First-principles data

Task: estimate the ωB97M-V/SMD//B3LYP-D4 result for Sn–N bond cleavage in Sn(OH)<sub>3</sub>-NHSn(OH)<sub>3</sub> (a cluster model of the oxidized tin nitride surface) by F⁻ in aqueous solution (3 additional explicit waters, etchant concentration 1 mol/L, via initial coordination of the entering group to the metal) (remark: this method missed its lab check; the change with temperature is unreliable; the metal has fewer neighbors than in many solids, so may react far more easily than its film; the metal may hold too few waters; ωB97M-V's barriers on metals are below measured ones; forms with a further bridge, which can be much lower, were left out).
Answer: log10 of the Eyring rate per bond in s⁻¹ (80 °C, 1 mol/L of etchant) 3.1

Task: estimate the LC-ωPBE-D3(BJ)/SMD//B3LYP-D4 result for aqueous acid attack by H<sub>3</sub>O⁺ on cluster-modeled SiO<sub>2</sub> (Si(OH)<sub>3</sub>-OSi(OH)<sub>3</sub>) with hydrolytic Si-O bond rupture (microsolvated by 6 extra waters, 1 mol/L etchant, associative route) (remark: this method missed its lab check; the change with temperature is unreliable; a lower path may exist; probably too high, as the hydronium must stay beside the bond).
Answer: log10 of the Eyring rate per bond in s⁻¹ (80 °C, 1 mol/L of etchant) -0.4 and log10 of the Eyring rate per bond in s⁻¹ (160 °C, 1 mol/L of etchant) 0.1

Q: What does LC-ωPBE-D3(BJ)/SMD//B3LYP-D4 give for the Si-Si bond of SiH(OH)-Si on an edge of an H-terminated ten-atom silicon cluster (a (100) surface model), oxidized by H<sub>2</sub>O<sub>2</sub> in the presence of HCl in water (extra explicit H2O: 3, etchant: 1 M and preassociated, oxidation: multistep) (remark: this method missed its lab check; the change with temperature is unreliable)?
A: The log10 of the Eyring rate per bond in s⁻¹ (80 °C, 1 mol/L of preassociated etchant) is -5.6.

Task: estimate the ωB97M-V/SMD//B3LYP-D4 result for the Ge–Si bond oxidation reaction between GeH<sub>2</sub>(SiH<sub>3</sub>)-SiH<sub>3</sub> (cluster representation of SiGe) and the aqueous H<sub>2</sub>O<sub>2</sub>/HCl system (3 additional explicit water molecules, 1 M preassociated etchant, single-step oxidation) (remark: this method missed its lab check; the change with temperature is unreliable; ωB97M-V's barriers for Ge and SiGe are far above those from measured etch rates).
Answer: log10 of the Eyring rate per bond in s⁻¹ (80 °C, 1 mol/L of preassociated etchant) -8.1

Q: What does ωB97M-V/C-PCM//B3LYP-D4 give for Si-N bond breaking by H2O at the SiF<sub>2</sub>-NH site of the silicon nitride ring model SiF<sub>2</sub>NH(SiH<sub>2</sub>NH)<sub>3</sub> in water (associative reaction in pure water with 3 more waters included explicitly) (remark: this method missed its lab check; the change with temperature is unreliable; ωB97M-V's Si-N barriers are far below those from measured etch rates)?
A: The log10 of the Eyring rate per bond in s⁻¹ (80 °C, in pure water) is 4.6 and the log10 of the Eyring rate per bond in s⁻¹ (160 °C, in pure water) is 4.4.

Q: What does r2SCAN-D4/SMD//B3LYP-D4 give for H<sub>3</sub>PO<sub>4</sub>-assisted hydrolysis of the Ge–Si bond in the SiGe cluster model GeH(SiH<sub>3</sub>)(OH)-SiH<sub>3</sub> in aqueous solution (direct mechanism with no adduct intermediate, 3 additional explicit waters, etchant concentration 1 mol/L) (remark: this method missed its lab check; the change with temperature is unreliable; ωB97M-V's barriers for Ge and SiGe are far above those from measured etch rates)?
A: The log10 of the Eyring rate per bond in s⁻¹ (80 °C, 1 mol/L of etchant) is -12.6 and the log10 of the Eyring rate per bond in s⁻¹ (160 °C, 1 mol/L of etchant) is -9.8.

Task: estimate the PBE0-D3(BJ)/SMD//B3LYP-D4 result for the wet-etch step in which aqueous NH<sub>2</sub>O⁻ breaks the Si-Ge bond of the SiGe cluster model Si(GeH<sub>3</sub>)<sub>2</sub>(OH)-GeH<sub>3</sub> (microsolvated by 3 extra waters, 1 mol/L etchant, associative route) (remark: this method missed its lab check; the change with temperature is unreliable; ωB97M-V's barriers for Ge and SiGe are far above those from measured etch rates).
Answer: log10 of the Eyring rate per bond in s⁻¹ (80 °C, 1 mol/L of etchant) 6.0

Q: What does ωB97M-V/SMD//B3LYP-D4 give for aqueous-phase acidic Si–Br hydrolysis with H<sub>3</sub>O⁺ in a Si(SiH<sub>3</sub>)<sub>3</sub>–Br cluster representing silicon after halogen etching (microsolvated by 3 extra waters, 1 mol/L etchant, associative route) (remark: this method missed its lab check; the change with temperature is unreliable; rough, as its top isn't a saddle; probably too high, as the hydronium must stay beside the bond)?
A: The log10 of the Eyring rate per bond in s⁻¹ (80 °C, 1 mol/L of etchant) is -1.2 and the log10 of the Eyring rate per bond in s⁻¹ (160 °C, 1 mol/L of etchant) is -0.6.

Q: What does LC-ωPBE-D3(BJ)/SMD//B3LYP-D4 give for acid attack by aqueous H<sub>3</sub>O⁺ on the silicon nitride model cluster SiF<sub>3</sub>-N(SiH<sub>3</sub>)<sub>2</sub> with hydrolysis of its Si–N bond (microsolvated by 4 extra waters, 1 mol/L etchant, associative route) (remark: this method missed its lab check; the change with temperature is unreliable; probably too high, as the hydronium must stay beside the bond; ωB97M-V's Si-N barriers are far below those from measured etch rates)?
A: The log10 of the Eyring rate per bond in s⁻¹ (80 °C, 1 mol/L of etchant) is 4.3 and the log10 of the Eyring rate per bond in s⁻¹ (160 °C, 1 mol/L of etchant) is 4.1.

Task: estimate the LC-ωPBE-D3(BJ)/SMD//B3LYP-D4 result for aqueous acid attack by H<sub>3</sub>O⁺ on cluster-modeled WO<sub>3</sub> (WO<sub>2</sub>(OH)-OWO<sub>2</sub>OH) with hydrolytic W-O bond rupture (1 M etchant, +3 explicit H2O, hydrolytic cleavage) (remark: this method missed its lab check; the change with temperature is unreliable; the metal has fewer neighbors than in many solids, so may react far more easily than its film; the metal may hold too few waters; ωB97M-V's barriers on metals are below measured ones; forms with a further bridge, which can be much lower, were left out).
Answer: log10 of the Eyring rate per bond in s⁻¹ (80 °C, 1 mol/L of etchant) 6.0 and log10 of the Eyring rate per bond in s⁻¹ (160 °C, 1 mol/L of etchant) 6.0

Q: What does LC-ωPBE-D3(BJ)/SMD//B3LYP-D4 give for the NH<sub>3</sub>-promoted aqueous hydrolysis of the Si-Si bond of SiH(SiH<sub>3</sub>)(OH)-SiH<sub>3</sub> (Si cluster model) (microsolvated by 3 extra waters, 1 mol/L etchant, associative route) (remark: this method missed its lab check; the change with temperature is unreliable)?
A: The log10 of the Eyring rate per bond in s⁻¹ (80 °C, 1 mol/L of etchant) is 1.5.

Task: estimate the ωB97M-V/C-PCM//B3LYP-D4 result for Si–N bond cleavage by aqueous OH⁻ in the silicon nitride cluster model SiF<sub>3</sub>-NHSiH<sub>3</sub> (no further explicit waters, etchant at 1 mol/L, associative path) (remark: this method missed its lab check; the change with temperature is unreliable; with so few waters the barrier may be far off; ωB97M-V's Si-N barriers are far below those from measured etch rates).
Answer: log10 of the Eyring rate per bond in s⁻¹ (80 °C, 1 mol/L of etchant) -5.2

Q: What does r2SCAN-D4/SMD//B3LYP-D4 give for the acid hydrolysis of the Si-O bond in Si(OH)<sub>3</sub>-OH by aqueous H<sub>3</sub>O⁺ (microsolvated by 4 extra waters, 1 mol/L etchant, associative route) (remark: this method missed its lab check; the change with temperature is unreliable; probably too high, as the hydronium must stay beside the bond)?
A: The log10 of the Eyring rate per bond in s⁻¹ (80 °C, 1 mol/L of etchant) is 2.2 and the log10 of the Eyring rate per bond in s⁻¹ (160 °C, 1 mol/L of etchant) is 2.2.

Q: What does ωB97M-V/C-PCM//B3LYP-D4 give for the silicon nitride wet-etch step in which water, aided by HF, cleaves the Si-N bond of the model cluster Si(NHSiH<sub>3</sub>)<sub>3</sub>-NH<sub>2</sub> in aqueous solution (microsolvated by 3 extra waters, 1 mol/L etchant, associative route) (remark: this method missed its lab check; the change with temperature is unreliable; another of the molecules may react from a side branch more easily; ωB97M-V's Si-N barriers are far below those from measured etch rates)?
A: The log10 of the Eyring rate per bond in s⁻¹ (80 °C, 1 mol/L of etchant) is 4.4.

Task: estimate the PBE0-D3(BJ)/SMD//B3LYP-D4 result for the breaking of the Si-N bond in a cluster model of SiCN, SiF<sub>3</sub>-NHSi(CH<sub>3</sub>)<sub>3</sub>, by HF with H<sub>3</sub>O⁺ participation in the aqueous phase (3 additional explicit water molecules, 1 M preassociated etchant, associative pathway) (remark: this method missed its lab check; the change with temperature is unreliable; another path, with a much lower barrier, may be taken instead; ωB97M-V's Si-N barriers are far below those from measured etch rates).
Answer: log10 of the Eyring rate per bond in s⁻¹ (80 °C, 1 mol/L of preassociated etchant) 3.5

Q: What does r2SCAN-D4/SMD//B3LYP-D4 give for the aqueous cleavage of the Mo-O bond of MoO2(OH)-OMoO2OH (a cluster model of MoO3) by HF with H3O⁺ (3 further explicit waters, etchant at 1 mol/L, its parts already together, a path on which the metal first binds the new group) (remark: this method missed its lab check; the change with temperature is unreliable; rough, as its top isn't a saddle; the metal has fewer neighbors than in many solids, so may react far more easily than its film; the metal may hold too few waters; ωB97M-V's barriers on metals are below measured ones; forms with a further bridge, which can be much lower, were left out)?
A: The log10 of the Eyring rate per bond in s⁻¹ (80 °C, 1 mol/L of preassociated etchant) is 7.3.